Simulation summary

Calculations on the reaction Hf(NMe2)4 → Hf(NMe2)3* + NMe2* (Hf(NMe2)4 = tetrakis(dimethylamido)hafnium) at a full inhibitor layer of 1-octanethiol (bound by OctSH → C8H17S* + ½ H2; 6.1 per nm²) on clean W(110) surface (1.48 nm² cell) with r2SCAN+rVV10 (remark: not checked against measurements; from a constrained structure, not a true saddle; the inhibitors move aside, over an unknown barrier) yield a transition-state energy (relative to the separated reactants) of 14.18 eV, an activation barrier (from the adsorbed state) of 14.69 eV and a shift of the transition-state energy by the inhibitor (inhibited less uninhibited surface, each at its best site) of 17.76 eV. With rev-vdW-DF2//r2SCAN+rVV10, we obtain for the reaction SiH3(NSi2H6) → SiH3* + NSi2H6* at a full inhibitor layer of butanethiol (bound by BuSH → C4H9S* + ½ H2; 6.1 per nm²) on clean Cu(111) surface (1.48 nm² cell) (remark: not checked against measurements; an inhibitor lifts off the surface, over an unknown barrier; from a constrained structure, not a true saddle; includes a rearrangement of the surface; the inhibitors move aside, over an unknown barrier) a transition-state energy (relative to the separated reactants) of 3.20 eV, an activation barrier (from the adsorbed state) of 3.52 eV and a shift of the transition-state energy by the inhibitor (inhibited less uninhibited surface, each at its best site) of 2.94 eV. Calculations on the reaction O-[C5H10F3Si]* + MoO2Cl2 → O-MoOCl2(O[C5H10F3Si])* at a full inhibitor layer of (dimethylamino)dimethyl(3,3,3-trifluoropropyl)silane (bound by SiMe2(C2H4CF3)(NMe2) + H* → SiC5H10F3* + C2H7N; 2.1 per nm²), less one molecule per cell, on non-crystalline SiO₂ with 4.1 surface OH groups per square nanometer (1.45 nm² cell) with optB88-vdW//r2SCAN+rVV10 (remark: not checked against measurements; one patch of a glass that a learned potential made; the slab has a lower form) yield a transition-state energy (relative to the separated reactants) of 0.79 eV, an activation barrier (from the adsorbed state) of 1.64 eV and a reaction energy (from the separated reactants to the adsorbed products) of -0.65 eV. With optB88-vdW//r2SCAN+rVV10, we obtain for the reaction O-H* + HfCpCl3 → O-HfCl3* + CpH (HfCpCl3 = trichloro(cyclopentadienyl)hafnium) at a full inhibitor layer of acetylacetone (enol) (bound by Hacac + OH* → C5H7O2* + H2O; 3.3 per nm²) on amorphous HfO2 with 6.7 OH per nm² (1.19 nm² cell) (remark: not checked against measurements; a surface atom is drawn up, over an unknown barrier; an unconfirmed saddle; one patch of a glass that a learned potential made) a transition-state energy (relative to the separated reactants) of 1.40 eV and a shift of the transition-state energy by the inhibitor (inhibited less uninhibited surface, each at its best site) of 2.57 eV. With r2SCAN+rVV10, we obtain for the reaction Ru(chd)(CO)3 → Ru(chd)(CO)2* + CO* (Ru(chd)(CO)3 = tricarbonyl(1,3-cyclohexadiene)ruthenium) at a full inhibitor layer of aniline (bound by aniline → C6H6N* + ½ H2; 4.5 per nm²) on bare (100) face of TiN (1.78 nm² cell) (remark: not checked against measurements; from a constrained structure, not a true saddle) a transition-state energy (relative to the separated reactants) of 4.05 eV, an activation barrier (from the adsorbed state) of 4.56 eV and a shift of the transition-state energy by the inhibitor (inhibited less uninhibited surface, each at its best site) of 4.98 eV. Calculations on the reaction [C7H18NSi]* + Ru(EtCp)2 → EtCp* + [C7H18NSi]Ru(EtCp)* (Ru(EtCp)2 = bis(ethylcyclopentadienyl)ruthenium) at a full inhibitor layer of (diethylamino)trimethylsilane (bound by SiMe3(NEt2) → SiC7H18N* + ½ H2; 1.9 per nm²) on bare Ru(0001) (1.57 nm² cell) with rev-vdW-DF2//r2SCAN+rVV10 (remark: not checked against measurements; from a constrained structure, not a true saddle) yield a transition-state energy (relative to the separated reactants) of 4.71 eV and an activation barrier (from the adsorbed state) of 5.26 eV.